Calculated properties

- tetragonal GaPd14Cr (space group #123), neutral V_Pd defect (site 3 of 5), 32-atom cell: GGA-PBEsol (remark: doubtful) total spin moment ms of the cell 5.319 μ_B